DFT results

NaCdP in P4/nmm | LDA | elastic constant C33: 81.87 GPa | elastic constant C44: 19.39 GPa | Poisson's ratio (Hill): 0.295 | polycrystalline longitudinal sound velocity: 4.142 km s⁻¹ | shear sound speed (polycrystalline): 2.233 km s⁻¹ | Debye temperature ΘD from the average sound velocity: 270.4 K
trigonal ScAlN2 in P-3m1, trigonal | PBEsol | elastic constant C33: 531.1 GPa | elastic constant C44: 161.5 GPa | Poisson's ratio (Hill): 0.207 | polycrystalline longitudinal sound velocity: 10.36 km s⁻¹ | shear sound speed (polycrystalline): 6.293 km s⁻¹ | Debye temperature ΘD from the average sound velocity: 968.7 K
rhombohedral YInSe2 in R-3m, rhombohedral | SOGGA | elastic constant C33: 84.58 GPa | elastic constant C44: 31.51 GPa | Poisson's ratio (Hill): 0.248 | polycrystalline longitudinal sound velocity: 3.722 km s⁻¹ | shear sound speed (polycrystalline): 2.154 km s⁻¹ | Debye temperature ΘD from the average sound velocity: 238.3 K
tetragonal TiCoSi in P4/nmm, tetragonal | HSE06 | elastic constant C33: 378.2 GPa | elastic constant C44: 97.26 GPa | Poisson's ratio (Hill): 0.268 | polycrystalline longitudinal sound velocity: 7.605 km s⁻¹ | shear sound speed (polycrystalline): 4.280 km s⁻¹ | Debye temperature ΘD from the average sound velocity: 603.5 K
trigonal BaY2Se3 in P-3m1, trigonal | r2SCAN | elastic constant C33: 99.82 GPa | elastic constant C44: 52.80 GPa | Poisson's ratio (Hill): 0.276 | polycrystalline longitudinal sound velocity: 4.446 km s⁻¹ | shear sound speed (polycrystalline): 2.474 km s⁻¹ | Debye temperature ΘD from the average sound velocity: 272.6 K
tetragonal Hf4RhPd in P4/mmm, tetragonal | PBEsol | elastic constant C33: 184.1 GPa | elastic constant C44: 79.73 GPa | ħω_p (directional average): 4.351 eV | ωp (basal plane): 4.588 eV | Drude plasma energy ħω_p along the c axis: 3.833 eV | ρ × λ (directional average): 11.99 10⁻¹⁶ Ω m²
CaMgAu2Ga in I-4m2 | PBEsol | elastic constant C33: 119.6 GPa | elastic constant C44: 23.51 GPa | ħω_p (directional average): 5.887 eV | ωp (basal plane): 5.937 eV | Drude plasma energy ħω_p along the c axis: 5.785 eV | ρ × λ (directional average): 11.28 10⁻¹⁶ Ω m²
hexagonal Zr2TiN in P6_3/mmc, hexagonal | PBEsol | elastic constant C33: 253.0 GPa | elastic constant C44: 56.80 GPa | Poisson's ratio (Hill): 0.287 | polycrystalline longitudinal sound velocity: 6.142 km s⁻¹ | shear sound speed (polycrystalline): 3.358 km s⁻¹ | Debye temperature ΘD from the average sound velocity: 439.3 K
tetragonal LaIr2Ga2 in I4/mmm, tetragonal | PBEsol | elastic constant C33: 195.2 GPa | elastic constant C44: 56.86 GPa | ħω_p (directional average): 4.700 eV | ωp (basal plane): 3.649 eV | Drude plasma energy ħω_p along the c axis: 6.297 eV | ρ × λ (directional average): 13.80 10⁻¹⁶ Ω m²
trigonal Hf3NbCN3 in P3m1, trigonal | PBEsol | elastic constant C33: 574.7 GPa | elastic constant C44: 126.9 GPa | Poisson's ratio (Hill): 0.252 | polycrystalline longitudinal sound velocity: 6.331 km s⁻¹ | shear sound speed (polycrystalline): 3.644 km s⁻¹ | Debye temperature ΘD from the average sound velocity: 535.9 K
ScAgO in P4/nmm | r2SCAN | elastic constant C33: 107.6 GPa | elastic constant C44: 14.74 GPa | Poisson's ratio (Hill): 0.334 | polycrystalline longitudinal sound velocity: 4.642 km s⁻¹ | shear sound speed (polycrystalline): 2.319 km s⁻¹ | Debye temperature ΘD from the average sound velocity: 309.1 K
trigonal Hf2NbS3Te3 in P3m1, trigonal | r²SCAN+rVV10 | elastic constant C33: 39.85 GPa | elastic constant C44: 12.08 GPa | Poisson's ratio (Hill): 0.222
tetragonal HfTaCu in P4/nmm, tetragonal | HSE06 | elastic constant C33: 223.0 GPa | elastic constant C44: 70.92 GPa | Poisson's ratio (Hill): 0.308 | polycrystalline longitudinal sound velocity: 4.127 km s⁻¹ | shear sound speed (polycrystalline): 2.173 km s⁻¹ | Debye temperature ΘD from the average sound velocity: 279.0 K
hexagonal TiRhGe in P6_3/mmc, hexagonal | PBEsol | elastic constant C33: 276.4 GPa | elastic constant C44: 37.89 GPa | ħω_p (directional average): 5.718 eV | ωp (basal plane): 4.035 eV | Drude plasma energy ħω_p along the c axis: 8.095 eV | ρ × λ (directional average): 8.404 10⁻¹⁶ Ω m²
BaPdSiGe2 in I4mm | HSE06 | elastic constant C33: 128.1 GPa | elastic constant C44: 50.29 GPa | Poisson's ratio (Hill): 0.283 | polycrystalline longitudinal sound velocity: 4.510 km s⁻¹ | shear sound speed (polycrystalline): 2.482 km s⁻¹ | Debye temperature ΘD from the average sound velocity: 299.0 K
trigonal TaTi3S4Se4 in P3m1, trigonal | rVV10 | elastic constant C33: 46.52 GPa | elastic constant C44: 2.63 GPa | Poisson's ratio (Hill): 0.345
rhombohedral GaAl3AsSb3 in R3m, rhombohedral | PBEsol | elastic constant C33: 111.5 GPa | elastic constant C44: 27.83 GPa | Poisson's ratio (Hill): 0.265 | Vickers hardness (empirical model): 4.753 GPa | polycrystalline longitudinal sound velocity: 4.691 km s⁻¹ | shear sound speed (polycrystalline): 2.651 km s⁻¹
Hf2GaN in P63/mmc | PBEsol | elastic constant C33: 276.3 GPa | elastic constant C44: 124.3 GPa | Poisson's ratio (Hill): 0.239 | polycrystalline longitudinal sound velocity: 5.111 km s⁻¹ | shear sound speed (polycrystalline): 2.992 km s⁻¹ | Debye temperature ΘD from the average sound velocity: 399.4 K
Hf2In2N in R-3m | PBEsol | elastic constant C33: 229.5 GPa | elastic constant C44: 47.86 GPa | Poisson's ratio (Hill): 0.275 | polycrystalline longitudinal sound velocity: 4.334 km s⁻¹ | shear sound speed (polycrystalline): 2.417 km s⁻¹ | Debye temperature ΘD from the average sound velocity: 304.3 K
rhombohedral VMo2N3 in R32, rhombohedral | HSE06 | elastic constant C33: 872.4 GPa | elastic constant C44: 192.8 GPa | Poisson's ratio (Hill): 0.253 | polycrystalline longitudinal sound velocity: 9.138 km s⁻¹ | shear sound speed (polycrystalline): 5.255 km s⁻¹ | Debye temperature ΘD from the average sound velocity: 824.8 K
Nb3Ru4Cu in I4/mmm | PBEsol | elastic constant C33: 372.7 GPa | elastic constant C44: 105.3 GPa | Poisson's ratio (Hill): 0.325 | polycrystalline longitudinal sound velocity: 6.059 km s⁻¹ | shear sound speed (polycrystalline): 3.088 km s⁻¹ | Debye temperature ΘD from the average sound velocity: 420.1 K
tetragonal Co2TiSi2 in I4/mmm, tetragonal | PBEsol | elastic constant C33: 361.3 GPa | elastic constant C44: 89.54 GPa | Poisson's ratio (Hill): 0.286 | polycrystalline longitudinal sound velocity: 7.431 km s⁻¹ | shear sound speed (polycrystalline): 4.069 km s⁻¹ | Debye temperature ΘD from the average sound velocity: 582.6 K
YGeTe in P4/nmm | PBEsol | elastic constant C33: 99.06 GPa | elastic constant C44: 34.08 GPa | ħω_p (directional average): 5.185 eV | ωp (basal plane): 5.899 eV | Drude plasma energy ħω_p along the c axis: 3.323 eV | ρ × λ (directional average): 13.83 10⁻¹⁶ Ω m²
tetragonal ZnAgVO4 in I-4, tetragonal | PBEsol | elastic constant C33: 53.95 GPa | elastic constant C44: 15.49 GPa | Poisson's ratio (Hill): 0.366 | polycrystalline longitudinal sound velocity: 3.929 km s⁻¹ | shear sound speed (polycrystalline): 1.806 km s⁻¹ | Debye temperature ΘD from the average sound velocity: 246.3 K
BaPBiO6 in P312 | PBEsol | elastic constant C33: 122.0 GPa | elastic constant C44: 35.08 GPa | Poisson's ratio (Hill): 0.320 | polycrystalline longitudinal sound velocity: 5.078 km s⁻¹ | shear sound speed (polycrystalline): 2.611 km s⁻¹ | Debye temperature ΘD from the average sound velocity: 356.9 K
hexagonal LiSrAs in P-6m2, hexagonal | LDA | elastic constant C33: 97.35 GPa | elastic constant C44: 21.03 GPa | Poisson's ratio (Hill): 0.220 | polycrystalline longitudinal sound velocity: 4.578 km s⁻¹ | shear sound speed (polycrystalline): 2.744 km s⁻¹ | Debye temperature ΘD from the average sound velocity: 319.3 K
rhombohedral HgMg3S3Se in R3m, rhombohedral | B3LYP | elastic constant C33: 92.60 GPa | elastic constant C44: 18.11 GPa | Poisson's ratio (Hill): 0.326 | polycrystalline longitudinal sound velocity: 4.635 km s⁻¹ | shear sound speed (polycrystalline): 2.355 km s⁻¹ | Debye temperature ΘD from the average sound velocity: 268.3 K
Mo3Cu2Al in P4/mmm | PBEsol | elastic constant C33: 272.2 GPa | elastic constant C44: 120.6 GPa | ħω_p (directional average): 5.081 eV | ωp (basal plane): 5.921 eV | Drude plasma energy ħω_p along the c axis: 2.708 eV | ρ × λ (directional average): 10.24 10⁻¹⁶ Ω m²
TiMoCN in P31m | PBEsol | elastic constant C33: 567.0 GPa | elastic constant C44: 125.2 GPa | Poisson's ratio (Hill): 0.302 | polycrystalline longitudinal sound velocity: 8.102 km s⁻¹ | shear sound speed (polycrystalline): 4.311 km s⁻¹ | Debye temperature ΘD from the average sound velocity: 652.8 K
rhombohedral InBNAs in R3m, rhombohedral | PBEsol | elastic constant C33: 294.2 GPa | elastic constant C44: 44.33 GPa | Poisson's ratio (Hill): 0.269 | polycrystalline longitudinal sound velocity: 5.888 km s⁻¹ | shear sound speed (polycrystalline): 3.309 km s⁻¹ | Debye temperature ΘD from the average sound velocity: 446.8 K
trigonal VTa4MoC6 in P-3m1, trigonal | PBEsol | elastic constant C33: 560.0 GPa | elastic constant C44: 262.2 GPa | Poisson's ratio (Hill): 0.234 | polycrystalline longitudinal sound velocity: 7.113 km s⁻¹ | shear sound speed (polycrystalline): 4.190 km s⁻¹ | Debye temperature ΘD from the average sound velocity: 631.9 K
rhombohedral NaTaN2 in R-3m, rhombohedral | PBEsol | elastic constant C33: 201.8 GPa | elastic constant C44: 54.25 GPa | Poisson's ratio (Hill): 0.213 | polycrystalline longitudinal sound velocity: 5.845 km s⁻¹ | shear sound speed (polycrystalline): 3.529 km s⁻¹ | Debye temperature ΘD from the average sound velocity: 509.8 K